Relaxed structures from a DFT study of BH2 adsorbed on Rh(111) precovered with 11.9 F per nm²

They can include metastable forms and reference structures, such as a clean host or a free molecule. Learned potentials proposed many of the starting structures, and made any amorphous part.

A slab (BF12H2Rh64), relaxed in rev-vdW-DF2 with the first 32 atoms held:
79
Lattice="10.7803 0 0 -5.3901 9.336 0 0 0 22.5" pbc="T T F"
Rh 0 1.556 6
Rh 2.695 1.556 6
Rh 5.39 1.556 6
Rh 8.085 1.556 6
Rh -1.347 3.89 6
Rh 1.347 3.89 6
Rh 4.043 3.89 6
Rh 6.738 3.89 6
Rh -2.695 6.224 6
Rh 0 6.224 6
Rh 2.695 6.224 6
Rh 5.39 6.224 6
Rh -4.043 8.558 6
Rh -1.348 8.558 6
Rh 1.348 8.558 6
Rh 4.043 8.558 6
Rh 1.347 0.778 8.2
Rh 4.043 0.778 8.2
Rh 6.738 0.778 8.2
Rh 9.433 0.778 8.2
Rh 0 3.112 8.2
Rh 2.695 3.112 8.2
Rh 5.39 3.112 8.2
Rh 8.085 3.112 8.2
Rh -1.347 5.446 8.2
Rh 1.347 5.446 8.2
Rh 4.043 5.446 8.2
Rh 6.738 5.446 8.2
Rh -2.695 7.78 8.2
Rh 0 7.78 8.2
Rh 2.695 7.78 8.2
Rh 5.39 7.78 8.2
Rh -1.365 7.005 10.329
Rh 1.346 2.3 10.403
Rh 4.032 2.336 10.435
Rh 6.724 2.321 10.422
Rh 9.436 2.29 10.417
Rh 8.093 4.643 10.371
Rh -0.02 4.663 10.364
Rh 2.702 4.691 10.378
Rh 5.388 4.672 10.391
Rh -4.024 6.976 10.372
Rh 1.312 6.976 10.388
Rh 4.049 7.005 10.351
Rh -2.709 9.316 10.419
Rh -0.029 9.33 10.364
Rh 2.671 9.311 10.381
Rh 5.381 9.29 10.425
Rh -1.351 3.847 12.519
Rh 1.344 3.905 12.537
Rh 6.74 3.952 12.529
Rh -2.649 6.205 12.499
Rh 5.397 6.205 12.503
Rh 3.999 8.476 12.531
Rh -1.311 8.583 12.549
Rh 1.308 8.563 12.483
Rh 0.052 1.58 12.554
Rh 2.695 1.648 12.601
Rh 5.397 1.645 12.62
Rh 8.052 1.585 12.555
Rh 4.041 3.962 12.552
Rh -0.025 6.195 12.638
Rh 2.642 6.215 12.627
Rh -4.023 8.509 12.595
F 9.447 0.745 14.028
B 1.336 5.328 14.067
F 1.287 1.479 14.217
F 4.061 1.486 14.188
F 6.813 1.515 14.195
H 1.31 3.946 14.213
F -1.442 6.178 14.191
F 5.777 7.308 14.17
F 3.134 7.433 14.212
F 0.252 8.378 14.193
F -2.666 8.511 14.153
F -1.268 3.551 14.407
F 6.779 4.297 14.399
F 3.952 4.231 14.451
H 1.293 5.732 15.192

A slab (BF12H2Rh64), relaxed in rev-vdW-DF2 with the first 32 atoms held:
79
Lattice="10.7803 0 0 -5.3901 9.336 0 0 0 22.5" pbc="T T F"
Rh 0 1.556 6
Rh 2.695 1.556 6
Rh 5.39 1.556 6
Rh 8.085 1.556 6
Rh -1.347 3.89 6
Rh 1.347 3.89 6
Rh 4.043 3.89 6
Rh 6.738 3.89 6
Rh -2.695 6.224 6
Rh 0 6.224 6
Rh 2.695 6.224 6
Rh 5.39 6.224 6
Rh -4.043 8.558 6
Rh -1.348 8.558 6
Rh 1.348 8.558 6
Rh 4.043 8.558 6
Rh 1.347 0.778 8.2
Rh 4.043 0.778 8.2
Rh 6.738 0.778 8.2
Rh 9.433 0.778 8.2
Rh 0 3.112 8.2
Rh 2.695 3.112 8.2
Rh 5.39 3.112 8.2
Rh 8.085 3.112 8.2
Rh -1.347 5.446 8.2
Rh 1.347 5.446 8.2
Rh 4.043 5.446 8.2
Rh 6.738 5.446 8.2
Rh -2.695 7.78 8.2
Rh 0 7.78 8.2
Rh 2.695 7.78 8.2
Rh 5.39 7.78 8.2
Rh 5.397 0.027 10.348
Rh 4.043 2.34 10.341
Rh 2.72 0.02 10.385
Rh 1.312 2.308 10.365
Rh 6.76 2.319 10.355
Rh 9.426 2.31 10.403
Rh -0.015 4.636 10.412
Rh 2.678 4.633 10.397
Rh 5.394 4.636 10.404
Rh 8.087 4.643 10.401
Rh -1.359 6.989 10.403
Rh 1.348 6.978 10.398
Rh 4.05 6.964 10.421
Rh 6.739 6.973 10.402
Rh 2.701 9.307 10.392
Rh 5.376 9.322 10.38
Rh -0.021 1.508 12.546
Rh 8.078 1.493 12.532
Rh 5.383 1.566 12.482
Rh 4.033 3.845 12.5
Rh 1.299 3.881 12.544
Rh 6.76 3.867 12.535
Rh 4.037 8.54 12.541
Rh -4.048 8.572 12.538
Rh 1.304 8.617 12.516
Rh 2.673 1.545 12.594
Rh -1.365 3.887 12.638
Rh -2.683 6.293 12.58
Rh -0.011 6.302 12.557
Rh 2.644 6.261 12.558
Rh 5.442 6.259 12.57
Rh -1.332 8.629 12.632
B 2.578 0.007 14.039
F 4.04 5.468 14.031
F 5.377 2.789 14.132
F 2.608 2.959 14.131
F 8.047 3.866 14.178
F 0.032 3.997 14.178
F 6.652 6.14 14.221
F -1.381 6.322 14.2
F 1.446 6.308 14.195
H -4.014 8.63 14.208
F 0.077 8.724 14.22
F 7.838 1.269 14.4
F 0.034 1.427 14.446
F 3.984 8.315 14.428
H 2.92 0.216 15.169

A slab (BF12H2Rh64), relaxed in rev-vdW-DF2 with the first 32 atoms held:
79
Lattice="10.7803 0 0 -5.3901 9.336 0 0 0 22.5" pbc="T T F"
Rh 0 1.556 6
Rh 2.695 1.556 6
Rh 5.39 1.556 6
Rh 8.085 1.556 6
Rh -1.347 3.89 6
Rh 1.347 3.89 6
Rh 4.043 3.89 6
Rh 6.738 3.89 6
Rh -2.695 6.224 6
Rh 0 6.224 6
Rh 2.695 6.224 6
Rh 5.39 6.224 6
Rh -4.043 8.558 6
Rh -1.348 8.558 6
Rh 1.348 8.558 6
Rh 4.043 8.558 6
Rh 1.347 0.778 8.2
Rh 4.043 0.778 8.2
Rh 6.738 0.778 8.2
Rh 9.433 0.778 8.2
Rh 0 3.112 8.2
Rh 2.695 3.112 8.2
Rh 5.39 3.112 8.2
Rh 8.085 3.112 8.2
Rh -1.347 5.446 8.2
Rh 1.347 5.446 8.2
Rh 4.043 5.446 8.2
Rh 6.738 5.446 8.2
Rh -2.695 7.78 8.2
Rh 0 7.78 8.2
Rh 2.695 7.78 8.2
Rh 5.39 7.78 8.2
Rh 4.058 7 10.341
Rh -1.327 2.33 10.427
Rh 1.351 2.303 10.403
Rh 4.037 2.295 10.408
Rh 6.752 2.321 10.422
Rh -2.683 4.68 10.371
Rh 0 4.694 10.379
Rh 2.71 4.661 10.366
Rh 5.376 4.651 10.355
Rh -1.376 7.001 10.374
Rh 1.372 6.976 10.392
Rh 6.711 6.981 10.375
Rh -2.694 9.295 10.419
Rh 0.01 9.304 10.393
Rh 2.718 9.327 10.367
Rh 5.398 9.316 10.413
Rh 4.057 3.85 12.521
Rh -1.336 3.944 12.533
Rh 1.362 3.902 12.543
Rh 6.734 3.92 12.499
Rh -2.685 6.181 12.534
Rh 5.325 6.213 12.508
Rh -1.296 8.498 12.526
Rh 1.385 8.573 12.491
Rh 3.99 8.585 12.548
Rh 0.017 1.648 12.601
Rh 2.658 1.588 12.553
Rh 5.445 1.6 12.553
Rh 8.092 1.647 12.605
Rh 0.048 6.215 12.645
Rh 2.704 6.193 12.628
Rh -4.085 8.543 12.577
F 4.087 0.789 14.031
F 6.806 5.117 14.142
B 1.357 5.327 14.073
F -2.896 7.681 14.086
F 9.436 1.446 14.179
F 1.436 1.491 14.226
F 6.687 1.75 14.212
H 1.381 3.947 14.218
F 4.043 6.229 14.2
F -0.344 7.421 14.239
F 2.41 8.479 14.209
F 5.384 8.46 14.152
F 4.081 3.609 14.418
F -1.321 4.184 14.44
H 1.413 5.722 15.2

A slab (BF12H2Rh64), relaxed in rev-vdW-DF2 with the first 32 atoms held:
79
Lattice="10.7803 0 0 -5.3901 9.336 0 0 0 22.5" pbc="T T F"
Rh 0 1.556 6
Rh 2.695 1.556 6
Rh 5.39 1.556 6
Rh 8.085 1.556 6
Rh -1.347 3.89 6
Rh 1.347 3.89 6
Rh 4.043 3.89 6
Rh 6.738 3.89 6
Rh -2.695 6.224 6
Rh 0 6.224 6
Rh 2.695 6.224 6
Rh 5.39 6.224 6
Rh -4.043 8.558 6
Rh -1.348 8.558 6
Rh 1.348 8.558 6
Rh 4.043 8.558 6
Rh 1.347 0.778 8.2
Rh 4.043 0.778 8.2
Rh 6.738 0.778 8.2
Rh 9.433 0.778 8.2
Rh 0 3.112 8.2
Rh 2.695 3.112 8.2
Rh 5.39 3.112 8.2
Rh 8.085 3.112 8.2
Rh -1.347 5.446 8.2
Rh 1.347 5.446 8.2
Rh 4.043 5.446 8.2
Rh 6.738 5.446 8.2
Rh -2.695 7.78 8.2
Rh 0 7.78 8.2
Rh 2.695 7.78 8.2
Rh 5.39 7.78 8.2
Rh 6.723 2.337 10.328
Rh -1.357 7.015 10.328
Rh 2.654 0.037 10.401
Rh 5.333 0.034 10.39
Rh 8.055 0.032 10.386
Rh 10.738 0.025 10.415
Rh -1.366 2.368 10.36
Rh 1.305 2.359 10.416
Rh 3.991 2.353 10.401
Rh -0.038 4.668 10.36
Rh 2.652 4.693 10.414
Rh 5.342 4.693 10.407
Rh 8.042 4.694 10.404
Rh 1.306 7.013 10.385
Rh 3.984 7.037 10.409
Rh 6.692 7.033 10.407
Rh 8.086 1.577 12.483
Rh 4.07 3.865 12.542
Rh 6.738 3.861 12.504
Rh -2.669 6.24 12.504
Rh -0.017 6.214 12.483
Rh -4.007 8.55 12.542
Rh 0.005 1.548 12.566
Rh 2.757 1.522 12.595
Rh 5.437 1.539 12.615
Rh -1.369 3.904 12.582
Rh 1.359 3.891 12.566
Rh 5.471 6.179 12.601
Rh 2.694 6.253 12.578
Rh -1.309 8.528 12.616
Rh 4.018 8.546 12.578
Rh 1.342 8.561 12.563
B 0.048 9.31 14.041
F 9.892 0.474 14.148
F 0.538 2.804 14.144
F 1.844 5.203 14.149
F 1.949 0.446 14.174
F 3.287 2.76 14.174
F 5.985 2.777 14.193
F 8.54 2.768 14.15
F 4.681 5.095 14.163
F -0.818 5.229 14.15
F -2.107 7.434 14.193
F 3.316 7.424 14.213
F 6.014 7.408 14.162
H 1.248 8.611 14.234
H 5.071 0.187 15.162

A slab (BF12H2Rh64), relaxed in rev-vdW-DF2 with the first 32 atoms held:
79
Lattice="10.7803 0 0 -5.3901 9.336 0 0 0 22.5" pbc="T T F"
Rh 0 1.556 6
Rh 2.695 1.556 6
Rh 5.39 1.556 6
Rh 8.085 1.556 6
Rh -1.347 3.89 6
Rh 1.347 3.89 6
Rh 4.043 3.89 6
Rh 6.738 3.89 6
Rh -2.695 6.224 6
Rh 0 6.224 6
Rh 2.695 6.224 6
Rh 5.39 6.224 6
Rh -4.043 8.558 6
Rh -1.348 8.558 6
Rh 1.348 8.558 6
Rh 4.043 8.558 6
Rh 1.347 0.778 8.2
Rh 4.043 0.778 8.2
Rh 6.738 0.778 8.2
Rh 9.433 0.778 8.2
Rh 0 3.112 8.2
Rh 2.695 3.112 8.2
Rh 5.39 3.112 8.2
Rh 8.085 3.112 8.2
Rh -1.347 5.446 8.2
Rh 1.347 5.446 8.2
Rh 4.043 5.446 8.2
Rh 6.738 5.446 8.2
Rh -2.695 7.78 8.2
Rh 0 7.78 8.2
Rh 2.695 7.78 8.2
Rh 5.39 7.78 8.2
Rh 6.721 2.344 10.334
Rh 2.678 0.006 10.374
Rh 5.368 0.011 10.396
Rh 8.055 0.029 10.402
Rh 10.737 0.025 10.386
Rh 1.347 2.338 10.38
Rh 4.04 2.324 10.367
Rh 9.393 2.346 10.402
Rh -0.025 4.677 10.409
Rh 2.677 4.678 10.441
Rh 5.397 4.675 10.367
Rh 8.065 4.681 10.396
Rh -1.372 7.016 10.397
Rh 1.327 7.02 10.409
Rh 4.039 7.001 10.38
Rh 6.724 7.014 10.374
Rh 2.71 1.54 12.521
Rh 5.351 1.555 12.525
Rh 8.093 1.551 12.544
Rh -1.332 3.911 12.535
Rh 4.057 3.882 12.501
Rh 6.719 3.924 12.525
Rh 5.411 6.218 12.521
Rh -2.734 6.254 12.54
Rh 1.337 8.534 12.535
Rh -1.393 8.577 12.54
Rh 0.01 1.539 12.602
Rh 1.408 3.833 12.592
Rh 0.015 6.215 12.623
Rh 2.775 6.201 12.591
Rh -4.029 8.55 12.553
Rh 4.062 8.557 12.602
B -5.31 9.29 14.027
F 6.793 0.732 14.08
F 8.151 3.09 14.08
F 5.285 3.17 14.085
F 0.415 2.722 14.203
F 2.298 4.898 14.192
F -0.615 5.045 14.164
F 0.713 7.347 14.164
F 3.242 7.615 14.203
H -4.089 8.584 14.216
F 2.849 1.737 14.412
F 5.312 5.999 14.412
F -2.84 6.236 14.43
F -1.431 8.679 14.43
H 10.524 0.149 15.16
